crystal  space group  case  functional  remark  E_f [eV/atom]  lab value
Zr4Ba2CaSrO12  I4/mmm  -  LDA  doubtful: it includes the strain energy of another functional's geometry  -3.7  -
NiPtGe2  P21/m  -  GGA-PBEsol  -  -0.4  -
SnPb2Se3  P-3m1  -  LDA  doubtful: it includes the strain energy of another functional's geometry  -0.5  -
orthorhombic GeS  Pnma  -  r²SCAN  doubtful: it includes the strain energy of another functional's geometry  -0.3  formation enthalpy -69 kJ/mol, or -0.358 eV/atom (orthorhombic)
Zn2MgCdS3Se  Cm  -  PET-OMAD-S (machine-learned potential)  -  -0.9  -
KNa5Au2O2  I4/mmm  -  MACE-MPA-0 (machine-learned potential)  -  -0.9  -
C54 TiGe2  Fddd  -  MACE-MPA-0 (machine-learned potential)  -  -0.4  -
AlAu4  R-3m  -  GGA-PBEsol  -  -0.2  -
BiSb3Te6  -  2D form  GGA-PBE  doubtful: it includes the strain energy of another functional's geometry  -0.1  -
YFeNi4  P-6m2  -  GGA-PBEsol  -  -0.2  -
ReMoSe4  Cm  2D form, 1 layer  PET-OMAD-S (machine-learned potential)  doubtful: it includes the strain energy of another functional's geometry  -0.4  -
Ti4Ni3PtSi4  P-43m  -  GGA-PBEsol  doubtful: it includes the strain energy of another functional's geometry  -0.8  -
WTe2  Pmn21  2D form, 1 layer  PET-MAD-S 1.6 (machine-learned potential)  doubtful: it includes the strain energy of another functional's geometry  -0.1  -
Bi2Sb2Se3Te3  Cm  2D form, 1 layer  PBE+D3(BJ)  -  -0.1  -
SnGe2SiO8  Pmmn  -  GGA-PBEsol  -  -1.9  -
Ta5ZrC6  C2/m  -  PET-MAD-S 1.6 (machine-learned potential)  -  -0.8  -